Simulation summary

Task: estimate the DD-PBE0 on HSE06 geometries result for an interstitial H atom (H_i) in diamond cubic Si (space group Fd-3m) (charge 0, spin 1/2, about D3d symmetry, nucleus: Si with 1 H at 1.62 Å and 3 Si at 2.32 Å, with the most spin, mean of 2 alike) (remark: this charge is never the stable one; probably depends on the cell's size).
Answer: net spin within the atom's Voronoi cell 0.141 electrons

Task: estimate the r2SCAN on HSE06 geometries result for Al on Si's site next to a vacancy of C in 4H-SiC (space group P63mc) (4H polytype, charge 0, spin 1/2, on the hexagonal site of C and the quasi-cubic site of Si, about Cs symmetry, nucleus: C with 4 Si at 1.87 to 1.89 Å, 1.87 Å from the atom with the most spin).
Answer: net spin within the atom's Voronoi cell 0.050 electrons